1. ThTi2N4 (space group Fd-3m): r2SCAN meta-GGA ΔH_f -1.55 eV/atom